[r2SCAN meta-GGA] cubic Ti-V compound TiV₃ [Fm-3m]: magnetic moment = 0.22 μB per atom
[r2SCAN meta-GGA] rhombohedral europium zirconium sulfide EuZr₄S₈ [R-3m]: magnetic moment = 0.51 μB per atom